1. ScAlInGaO₆ (space group #146): vdW-DF computed band gap 2.63 eV
2. Ti₂VC₃ (space group #139): HSE06 hybrid DFT computed band gap 0.00 eV